According to r2SCAN+rVV10, Tl2AsHSe4 (P1) has an absolute value of the nuclear quadrupole coupling constant of hydrogen of 0.102 MHz and a highest H NQR frequency of 0.079 MHz.

According to r2SCAN, SmEr3S6 (P21/m) has a B/G of 2.10, a longitudinal acoustic velocity of 4.62 km s⁻¹, a sound velocity v_T (shear mode) of 2.49 km s⁻¹, a v_m of 2.78 km s⁻¹, a Debye temperature of 292 K and a κ_min of 0.66 W m-1 K-1.

At the r2SCAN level, Cu4AgZn8 (I4/mmm) shows a 11 component of the elastic stiffness tensor in Voigt notation of 213 GPa, a 12 component of the elastic stiffness tensor in Voigt notation of 55.0 GPa, a 13 component of the elastic stiffness tensor in Voigt notation of 67.3 GPa, a 33 component of the elastic stiffness tensor in Voigt notation of 182 GPa, a 44 component of the elastic stiffness tensor in Voigt notation of 48.9 GPa and a 66 component of the elastic stiffness tensor in Voigt notation of 33.9 GPa.

At the r2SCAN+rVV10 level, Rb2Pb2Te2Se (C2/m) shows a hole eff. mass (19° from bc-plane normal) of 0.25 m0, an effective mass of holes in the b direction of 0.80 m0 and an effective hole mass along a direction tilted 19° from the c axis of 2.1 m0.

According to r2SCAN+rVV10, C20H12ClO2PS (P-1) has a number of electrons in occupied 2p states per C atom of 2.8, a VBM-referenced center of mass of the occupied C 2p partial DOS of -5.06 eV, a number of electrons in occupied 1s states per H atom of 0.7, a VBM-referenced center of mass of the occupied H 1s partial DOS of -6.04 eV, a number of electrons in occupied 3p states per P atom of 1.9 and a VBM-referenced center of mass of the occupied P 3p partial DOS of -4.62 eV.

At the HSE06 level, CdPa2NpO8 (I-4m2) shows a calculated lowest direct bandgap of 3.34 eV.

At the r2SCAN+rVV10 level, RbTmS2 (R-3m) (remark: 4f levels left out) shows an energy above the convex hull of 0.0 meV per atom and a density ρ of 5.08 g/cc.

At the r2SCAN level, CoPd2Pt2 (I4/mmm) shows an average volume per atom of 14.4 A^3/atom.

According to r2SCAN, Sr2Mg6Au3 (P-62m) has an energy width ΔE of the hyperbolic window of 0.00 eV and an interband ε_2 averaged over 800–2500 nm of 43.

At the r2SCAN level, YGeSi (Cmcm) shows a V_zz at the Si nucleus of -1.92 ×10²¹ V/m² and a (V_xx − V_yy)/V_zz at the Si site of 0.38.

According to r2SCAN, Y4Ru3 (I-43m) has an Y-4d N(E_F) per eV per Y atom of 0.35 and a Ru-4d N(E_F) per eV per Ru atom of 0.39.

At the r2SCAN+rVV10 level, Cs2SnAs2S6 (P-3m1) shows an energy above the convex hull of 0.0 meV per atom, an E_coh of 3.46 eV per atom, a density ρ of 3.89 g/cc and a SOC-corrected formation energy of -0.771 eV per atom.